Calculated properties

Within PBEsol, Y<sub>Ca</sub> in tetragonal Ca<sub>2</sub>Pd<sub>3</sub>Al<sub>4</sub>Ge (No. 115) (substitution level 1/8) is found to have a density of electronic states g(E) within roughly 0.4 eV on either side of the Fermi level of 0.450 states/eV per atom.
Neutral V<sub>Au</sub> in tetragonal FeRh<sub>4</sub>AuGa<sub>2</sub> (No. 123) (supercell size: 32 atoms) was studied in WC, where its density of electronic states g(E) within roughly 0.4 eV on either side of the Fermi level equals 0.791 states/eV per atom, its spin polarization P close to the Fermi level equals 4.90 %, its total magnetic moment per cell equals 16.68 μB and its maximum spin magnetic moment on a single atom equals 3.168 μB.
Rh<sub>Co</sub> (site 1 of 2) in monoclinic Sr<sub>2</sub>Co<sub>2</sub>O<sub>5</sub> (No. 8) (substitution level 1/8) was studied in vdW-DF2, where its density of electronic states g(E) within roughly 0.4 eV on either side of the Fermi level equals 0.585 states/eV per atom, its spin polarization P close to the Fermi level equals -42.13 %, its total magnetic moment per cell equals 14.2 μB and its maximum spin magnetic moment on a single atom equals 1.979 μB.
Within r2SCAN, a neutral Co-on-Ru antisite (site 2 of 3) in Sc6Ru5Co (Immm) (24-atom cell) is found to have a density of electronic states g(E) within roughly 0.4 eV on either side of the Fermi level of 0.750 states/eV per atom.
A neutral S vacancy (site 2 of 3) in NbW3S3Se5 (Pm) (24-atom cell) was studied in r2SCAN+rVV10, where its density of electronic states g(E) within roughly 0.4 eV on either side of the Fermi level equals 0.297 states/eV per atom.
Zn<sub>Fe</sub> in tetragonal FePt<sub>6</sub>Cu (No. 123) (substitution level 1/4) was studied in r2SCAN+rVV10, where its density of electronic states g(E) within roughly 0.4 eV on either side of the Fermi level equals 0.762 states/eV per atom, its spin polarization P close to the Fermi level equals -4.51 %, its total magnetic moment per cell equals 13.84 μB and its maximum spin magnetic moment on a single atom equals 3.554 μB.
Within r2SCAN+SOC, Pt<sub>Ta</sub> in L12 TaRh<sub>3</sub> (substitution level 1/8) is found to have a density of electronic states g(E) within roughly 0.4 eV on either side of the Fermi level of 0.738 states/eV per atom.
orthorhombic HfNbZr<sub>2</sub>Ti<sub>4</sub>As<sub>4</sub> (No. 38) was studied in LDA (VWN), where its density of electronic states g(E) within roughly 0.4 eV on either side of the Fermi level equals 0.654 states/eV per atom.
Within r2SCAN-L, orthorhombic MoP<sub>2</sub> (No. 36) is found to have a density of electronic states g(E) within roughly 0.4 eV on either side of the Fermi level of 0.185 states/eV per atom.
Within BEEF-vdW, orthorhombic Sr<sub>4</sub>Sn<sub>3</sub>Ge (No. 25) is found to have a density of electronic states g(E) within roughly 0.4 eV on either side of the Fermi level of 0.449 states/eV per atom.
Ga<sub>Co</sub> (site 2 of 2) in hexagonal Ru<sub>7</sub>Co<sub>3</sub> (No. 187) (Ga doping level: 16.7%) was studied in HSE06, where its density of electronic states g(E) within roughly 0.4 eV on either side of the Fermi level equals 0.578 states/eV per atom, its spin polarization P close to the Fermi level equals 7.83 %, its total magnetic moment per cell equals 11.2 μB and its maximum spin magnetic moment on a single atom equals 2.326 μB.
Neutral Pt<sub>Co</sub> in tetragonal CoPt<sub>6</sub>Sn (No. 123) (supercell size: 32 atoms) was studied in PBEsol, where its density of electronic states g(E) within roughly 0.4 eV on either side of the Fermi level equals 1.061 states/eV per atom, its spin polarization P close to the Fermi level equals -6.73 % and its maximum spin magnetic moment on a single atom equals 2.189 μB.
Within OFR2, neutral Ga<sub>P</sub> in tetragonal Fe<sub>5</sub>GaP (No. 123) (supercell size: 28 atoms) is found to have a density of electronic states g(E) within roughly 0.4 eV on either side of the Fermi level of 0.586 states/eV per atom, a spin polarization P close to the Fermi level of -60.04 %, a total magnetic moment per cell of 42.01 μB and a maximum spin magnetic moment on a single atom of 2.328 μB.
Neutral V<sub>W</sub> in rhombohedral Nb<sub>3</sub>W (No. 166) (supercell size: 32 atoms) was studied in LDA, where its density of electronic states g(E) within roughly 0.4 eV on either side of the Fermi level equals 1.129 states/eV per atom.
Within PBEsol, Ag8AlGa5 (Pm) is found to have a density of electronic states g(E) within roughly 0.4 eV on either side of the Fermi level of 0.289 states/eV per atom and a mixing enthalpy with respect to R3m Ag<sub>4</sub>Al<sub>3</sub> and R3m Ag<sub>4</sub>Ga<sub>3</sub> of 1.028 meV per atom.
Within HISS, tetragonal Pd<sub>2</sub>CuIn (No. 123) is found to have a density of electronic states g(E) within roughly 0.4 eV on either side of the Fermi level of 0.193 states/eV per atom.
Within r2SCAN+rVV10, hexagonal Ti<sub>4</sub>C<sub>3</sub>S (No. 194) is found to have a density of electronic states g(E) within roughly 0.4 eV on either side of the Fermi level of 0.270 states/eV per atom.
Within r2SCAN+SOC, triclinic La<sub>3</sub>Pt<sub>3</sub>Ge (No. 2) is found to have a density of electronic states g(E) within roughly 0.4 eV on either side of the Fermi level of 0.695 states/eV per atom.
Within r2SCAN, Co<sub>Cr</sub> (site 1 of 2) in rhombohedral MnCr<sub>2</sub>GeTe<sub>6</sub> (No. 146) (substitution level 1/6) is found to have a density of electronic states g(E) within roughly 0.4 eV on either side of the Fermi level of 0.361 states/eV per atom, a spin polarization P close to the Fermi level of 52.10 %, a total magnetic moment per cell of 25.25 μB and a maximum spin magnetic moment on a single atom of 3.720 μB.
Ge<sub>Sn</sub> in trigonal Ba<sub>3</sub>ScSn<sub>2</sub>O<sub>9</sub> (No. 164) (substitution level 1/6) was studied in r2SCAN+D3(BJ)-ATM, where its density of electronic states g(E) within roughly 0.4 eV on either side of the Fermi level equals 0.591 states/eV per atom.
A neutral Ni vacancy (next to 3 Au, 3 Bi, 2 In and 6 Ni) in Ni3AuInBi (P3m1) (36-atom cell) was studied in PBEsol, where its density of electronic states g(E) within roughly 0.4 eV on either side of the Fermi level equals 0.578 states/eV per atom.
Within HSE06, Zn<sub>Tl</sub> in orthorhombic Tl<sub>2</sub>Fe<sub>3</sub>S<sub>4</sub> (No. 72) (Zn doping level: 12.5%) is found to have a density of electronic states g(E) within roughly 0.4 eV on either side of the Fermi level of 0.279 states/eV per atom.
Neutral Tc<sub>Cl</sub> in orthorhombic TcF<sub>2</sub>Cl<sub>2</sub> (No. 65) (supercell size: 30 atoms) was studied in HSE06, where its density of electronic states g(E) within roughly 0.4 eV on either side of the Fermi level equals 0.349 states/eV per atom.
Neutral V<sub>Cs</sub> in tetragonal Cs<sub>2</sub>NaNbOF<sub>5</sub> (No. 107) (supercell size: 30 atoms) was studied in PBEsol (remark: doubtful: the average over energy may be far from the value at the Fermi level itself, and can even change the other way), where its density of electronic states g(E) within roughly 0.4 eV on either side of the Fermi level equals 0.294 states/eV per atom.